bare RuAl(110), surface Ru atom (bonded to 6 Al and 4 Ru, and to N of the adsorbate; 0.2 Å above the adsorbate-free surface's top heavy atom; one of 2 alike) beside intact adsorbed NH2, coverage 1.00 per nm² | RPBE ΔSCF on r2SCAN+rVV10 geometries (remark: its lab check passed, but had no case like this) | Ru 3d5/2 chemical shift referenced to the substrate's own Ru 3d5/2 line: 0.34 eV